{"formula": "gas-phase dissociative ionization e⁻ + CuCl(C2Me2) → Cu(C2Me2)⁺ + Cl + 2 e⁻", "case": "C2Me2: 2-butyne", "xc": "ωB97M-V//ωB97X-D3(BJ)", "remark": "not checked against measurements", "thermodynamic threshold (T = 0 K) [eV]": 10.66}
{"formula": "MoP", "sg": "P-6m2, no. 187", "case": "WC-type", "xc": "r²SCAN", "Bader charge of Mo (on the site beside 6 P) [e]": 0.77, "Bader charge of P (on the site beside 6 Mo) [e]": -0.77}
{"formula": "densified a-SiO2 with one extra Cu atom", "case": "charge state +1, averaged over cells", "xc": "RPA on r2SCAN's orbitals", "remark": "not checked against measurements; the glass is a bond-switching model; from 1 of 2 cells", "change in the 10 Å migration barrier from the lowest site, relative to r2SCAN [eV]": -0.10}
{"formula": "the gas-phase protolysis PtCl2(CO)2 + CH3CH(CH3)OH → Pt(CH3CH(CH3)O)Cl(CO)2 + HCl", "xc": "r2SCAN-D4//ωB97X-D3(BJ)", "remark": "the same calculation in ωB97M-V missed its lab check on transition metals' reaction enthalpies", "H(products) − H(reactants) at 298 K [kJ mol⁻¹]": 64.9}
{"formula": "borophosphosilicate glass with three B and two P to 14 Si (modelled as Si28B6P4O75)", "case": "one N2 molecule, at one cell's lowest site, centred 2.82 Å from the nearest atom of the undisturbed glass, closest contact N to O 2.91 Å, at rest", "xc": "r2SCAN+rVV10", "remark": "the glass is a bond-switching model", "net AIM charge on the molecule [e]": 0.00, "molecular bond length d [Å]": 1.112, "maximum displacement d_max of any glass atom [Å]": 1.08, "E_strain (glass) [eV]": 0.05, "residual strain energy E_strain after removing the gas [eV]": 0.04}
{"formula": "the gas-phase ion-pair formation e⁻ + GeH(OMe)2 → Ge(OMe)2⁺ (rearranged) + H⁻ + e⁻", "xc": "CCSD(T)//ωB97X-D3(BJ)", "remark": "not checked against measurements", "thermodynamic threshold (T = 0 K) [eV]": 9.36}
{"formula": "reaction Ir(MeCp)(chd)(g) + 9/2 CH3CH2OH(g) → Ir(s) + 9/2 CH3CHO(g) + 6 C2H4(g)", "case": "chd: 1,3-cyclohexadiene", "xc": "CCSD(T) with measured sublimation enthalpies", "reaction enthalpy at 298 K [eV]": 4.42}
{"formula": "nonpolar layered hexagonal GaN in which the layers are held flat and scandium substitutes for 16.7% of all cations while occupying only alternate basal layers", "case": "unstrained Ga40Sc8N48 supercell", "xc": "HSE06 on r2SCAN+rVV10 geometries", "remark": "this method missed its lab check", "theoretical bandgap energy (counting any defect levels) [eV]": 2.45}
{"formula": "baddeleyite (O2Zr)", "case": "Al replacing Zr", "xc": "r2SCAN with HSE06 band edges", "remark": "this method missed its lab check", "max. stable charge state q [e]": 1, "minimum stable charge q_min [e]": -1}
{"formula": "Zn-Si co-doped wurtzite AlN with 8.33% Zn and 8.33% Si on the cation sites", "case": "(0001) film biaxially strained by 0%, one Al40Zn4Si4N48 SQS, P reversal in 48 f.u., lowest path found, path unconstrained", "xc": "r²SCAN", "remark": "not checked against measurements", "barrier height for polarization switching [meV per formula unit]": 87.0}
{"formula": "surface reaction AlF* + H* = Al* + HF* on the Al/Rh-terminated (110) facet of RhAl", "xc": "r2SCAN+rVV10//rev-vdW-DF2", "remark": "the same calculation in rev-vdW-DF2 missed its lab check; no saddle was found on the path; the top lies below the separated reactants or products", "activation energy along the proposed path, from separately adsorbed reactants [eV]": 2.74}
{"formula": "methylated amorphous SiO2 with 2.8 Si-CH3/nm² and 1.4 OH/nm² (model of SiOCH)", "case": "inhibitor layer of pivalic acid (bound by tBuCOOH + OH* → C5H9O2* + H2O), surface cell area 1.45 nm²", "xc": "rev-vdW-DF2//r2SCAN+rVV10", "remark": "r2SCAN+rVV10 missed its lab check on layers' densities and losses; another form might fill its gaps; one patch of a glass that a learned potential made; the slab may have a lower form; this layer may not form", "saturation coverage θ_sat (filled until no sites remain or further molecules gain over 0.6 eV less than the first) [molecules per nm²]": 0.7}